crystal, symmetry, method, magnetic moment [μ_B/atom]
ZnGa2GeN4, I-42m, r²SCAN+rVV10, 0.00
gamma-FeO(OH), Cmc2_1, r²SCAN+U, 0.00